First-principles data

| Compound | Space group | Case | Theory | Remark | Result |
|---|---|---|---|---|---|
| Ag | Fm-3m | Sn substituting for Ag at the unstable stacking fault for 1/6[11-2] slip on (111) | DFT (r2SCAN) | not checked against measurements | segregation energy at the site closest to the fault plane (negative = bound) -0.044 eV; change in fault energy per 1% of sites, estimated for a dilute random solid solution -0.9 mJ/m² |
| Ti adatom on bcc Mo(110), one per surface cell | - | cell cross-section parallel to the surface: 112 Å² | DFT (r2SCAN) | - | mean Mo-Ti nearest-neighbour distance for bonds between added atoms and the substrate 2.67 Å |
| model SiOCH: methylated a-SiO<sub>2</sub>, 2.8 Si-CH<sub>3</sub> nm⁻², 1.4 OH nm⁻² | - | reaction O-H* + Ru(EtCp)2 → O-Ru(EtCp)* + EtCpH (Ru(EtCp)2 = bis(ethylcyclopentadienyl)ruthenium) at a full inhibitor layer of butyltrihydroxysilane (bound by Si(nBu)(OH)3 → SiC4H11O3* + H*; 2.8 per nm²), less one molecule per cell,, surface cell area 1.45 nm² | r2SCAN+rVV10 | one patch of a glass that a learned potential made; the slab may have a lower form | H–C distance between the reacting atoms in the transition state 1.46 Å; Ru–O distance between the reacting atoms in the transition state 2.21 Å; O–H distance between the reacting atoms in the transition state 1.21 Å; minimum reacting Ru-C separation at the transition state among 5 2.35 Å; reacting ruthenium–carbon distance at the transition state, longest of 5 3.65 Å |
| Si(100)-(2×1):H (one H on each dimer atom) after adsorbing 0.8 HF per nm² | - | 1.18 nm² supercell | r2SCAN+rVV10 | a rebuilt layer, which a real surface needn't reach | initial-state mean Bader charge of the surface silicon atoms that go on to bond 1 added F 0.68 e; mean atoms-in-molecules (AIM) Bader charge after the modification for surface Si having 1 added F in its coordination shell 1.46 e; average backbond length to Si before the modification for surface Si bound to 1 of the added F (intact backbonds only) 2.356 Å; ⟨d(Si–Si)⟩ of the intact back bonds after modification for surface Si bonded to 1 of the added F atoms 2.349 Å |
| orthorhombic Pca2₁ Hf<sub>0.5</sub>Zr<sub>0.5</sub>O<sub>2</sub> | - | (111) layer under equibiaxial strain of +2%, one Hf<sub>16</sub>Zr<sub>16</sub>O<sub>64</sub> special quasi-random cell, domain-wall-free polarization reversal through the tetragonal phase | r2SCAN+rVV10 | this method missed its lab check; real films switch at far lower fields | intrinsic coercive field from the maximum slope of the switching path, forward 11.5 MV/cm; intrinsic coercive field from the maximum slope of the switching path, backward 11.1 MV/cm |
| 4H-CSi | P6<sub>3</sub>mc | Ti on the Si site next to a C-site vacancy (Ti<sub>Si</sub>–V<sub>C</sub>), hk configuration, C(h) and Si(k) sites, total magnetic moment 1 μ_B for q = -1 and 0 μ_B for q = -2 | HISS | - | ΔQ (-1/-2) 1.13 amu^½ Å; maximum atomic displacement between charge states -1 and -2 0.10 Å |
| amorphous Si<sub>3</sub>N<sub>4</sub>, surface groups: 4.3 NH<sub>2</sub>/nm² + 4.3 NH/nm² | - | reaction [C5H7O2]* + Mo(MeCp)(CO)2(NO) → [C5H7O2]Mo(MeCp)(CO)(NO)* + CO (Mo(MeCp)(CO)2(NO) = dicarbonyl(methylcyclopentadienyl)(nitrosyl)molybdenum) at a full inhibitor layer of acetylacetone (enol) (bound by Hacac + NH2* → C5H7O2* + NH3; 3.4 per nm²), less one molecule per cell,, at a gas pressure of 10 Pa, in a 1.16 nm² simulation cell | transition-state theory on ωB97M-V//r2SCAN+rVV10 | not checked against measurements; an unconfirmed saddle; its edge-sharing tetrahedra may be unusually reactive; one patch of a glass that a learned potential made; the slab has a lower form; with estimated vibrations | log10 of the net rate per site in s⁻¹ at 150 °C, for this reaction in the absence of competing ones -14.1; log10 of the net rate per site in s⁻¹ at 250 °C, for this reaction in the absence of competing ones -11.6; log10 of the net rate per site in s⁻¹ at 350 °C, for this reaction in the absence of competing ones -9.8 |
| interstitial O in amorphous InGaZnO4 | - | at a site where it rests at charge 0 as a peroxide ion, with O bonded to Ga at 1.86 Å, and O bonded to Zn at 2.01 Å, In at 2.15 Å, Fermi level at the conduction band minimum, against ½O2 | hybrid DFT (HSE06) | a learned potential made the glass; not checked against measurements, and a related check on crystals missed; a single hole may be bound too weakly; one site in one model | formation energy at charge -1 0.30 eV |
| the reaction Rh(acac)3* → Rh(acac)2* + acac* on Rh(111) precovered with 2.5 CH3 per nm² | - | 1.57 nm² cell, acac: acetylacetonate | harmonic transition-state theory on optB88-vdW//rev-vdW-DF2 | the same calculation in rev-vdW-DF2 missed its lab check on clean surfaces' barriers; the layer rearranges into a higher form than its reference, and a lower one may exist; the search may have missed a lower arrangement of the layer; DFT didn't follow the whole path; the saddle is mainly another motion than the bond's breaking; may be too fast, as any rise to the separated fragments isn't counted | log10 k<sub>f</sub>(200 °C) in s⁻¹ 3.1; log10 k<sub>f</sub>(300 °C) in s⁻¹ 5.0; log10 k<sub>f</sub>(400 °C) in s⁻¹ 6.3 |
| the gas-phase ion-pair formation e⁻ + Co(CO)(NO)(OH2) → Co(CO)(OH2)⁺ + NO⁻ + e⁻ | - | - | r2SCAN-D4//ωB97X-D3(BJ) | not checked against measurements | thermochemical threshold E<sub>th</sub>(0 K) 8.40 eV |
| Cu_6 cluster on the clean Ti-terminated TiN(111) surface | - | putative global minimum, unreacted with the surface | DFT (PBEsol) | the same calculation in r2SCAN+rVV10 missed its lab check; a larger cell may hold a lower, longer shape; the program warned about an electronic state; the slab's magnetism may be an artefact | energy released per atom when isolated adatoms aggregate into the cluster (positive if exothermic) 0.29 eV; detachment energy of one atom to an isolated adatom 0.42 eV |
| the reaction HCN* → CH* + N* on Ru(0001) precovered with 5.9 N per nm² | - | 1.02 nm² cell | rev-vdW-DF2 | this method missed its lab check on clean surfaces' barriers; the barrier may be too high, as the path starts above the reactants' lowest state | reaction barrier measured from the adsorbed reactant 1.17 eV; reverse barrier height, E<sub>b</sub>,rev, from products at infinite separation on the surface 1.48 eV; coverage-induced shift of the transition-state energy from its clean-surface value, both relative to the gas phase 1.36 eV |